DFT results

When InAgCsBr$_{6}$ (C2) is calculated with r2SCAN+rVV10, the electron band mass is 17.00 mₑ.

We ran r2SCAN on Ga$_{2}$Zn$_{2}$Rh$_{2}$Mg (R-3m) and found that its unscreened Drude plasma frequency ħω_p is 5.59 eV, its smallest principal Drude plasma energy ħω_p is 4.10 eV, its lowest plasmon energy is 15.20 eV, its solar absorptance of an opaque sample is 40 %, its visible light transmission (VLT) through a 10 nm film is 32 % and its hyperbolic bandwidth is 0.00 eV.

We ran r2SCAN on Sr3UZr2N6 (C2/m) and found that its average volume per atom is 15.1 A^3/atom.

When NpCoMg$_{2}$O$_{6}$ (R3) is calculated with r2SCAN+U, the average volume per atom is 11.4 A^3/atom.

When Co$_{4}$Ti$_{3}$Sc (P4/mmm) is calculated with r2SCAN, the average Bader charge of Sc is 1.46 e, the average Bader charge of Ti is 1.30 e and the average Bader charge of Co is -1.34 e.

When C$_{10}$H$_{24}$CdCl$_{2}$N$_{4}$S$_{2}$ (P-1) is calculated with r2SCAN+rVV10, the minimum nitrogen–hydrogen bond distance d$_{min}$ is 1.03 angstrom, the minimum hydrogen–carbon bond distance d$_{min}$ is 1.09 angstrom, the minimum nitrogen–carbon bond distance d$_{min}$ is 1.18 angstrom, the minimum carbon–sulfur bond distance d$_{min}$ is 1.63 angstrom, the minimum hydrogen–chlorine bond distance d$_{min}$ is 2.15 angstrom and the minimum nitrogen–cadmium bond distance d$_{min}$ is 2.30 angstrom.

We ran r2SCAN on Zn$_{2}$TiHf (P4/mmm) and found that its worst-axis ρ$_{0λ}$ is 38.7 ×10⁻¹⁶ Ω m².

When Fe$_{3}$CeB$_{2}$ (Cmmm) is calculated with r2SCAN, the Ce magnetic moment is -0.18 μ_B and the B magnetic moment is -0.05 μ_B.

When In$_{3}$Ba (P6$_{3}$/mmc) is calculated with r2SCAN, the mean Bader atomic volume of barium is 30.2 Å³ and the mean Bader atomic volume of indium is 33.0 Å³.

When AlPt$_{6}$Ni (Fmmm) is calculated with r2SCAN, the DOS(E$_{F}$) is 0.79 per eV per atom.

When CoZn$_{2}$PoO$_{6}$ (C2/c) is calculated with r2SCAN+U, the number of 3d electrons per zinc atom in filled states is 9.9, the VBM-referenced center of mass of the occupied Zn 3d partial DOS is -4.98 eV, the number of 3d electrons per cobalt atom in filled states is 7.1, the VBM-referenced center of mass of the occupied Co 3d partial DOS is -2.55 eV, the number of 6p electrons per polonium atom in filled states is 1.3 and the VBM-referenced center of mass of the occupied Po 6p partial DOS is -5.67 eV.

When Ni$_{5}$HfP$_{4}$ (Immm) is calculated with r2SCAN, the number of 5d electrons per hafnium atom in filled states is 3.3, the band center ε_5d − E$_{F}$ of occupied Hf states is -3.60 eV, the number of 3d electrons per nickel atom in filled states is 8.8, the band center ε_3d − E$_{F}$ of occupied Ni states is -2.42 eV, the number of 3p electrons per phosphorus atom in filled states is 3.8 and the band center ε_3p − E$_{F}$ of occupied P states is -4.87 eV.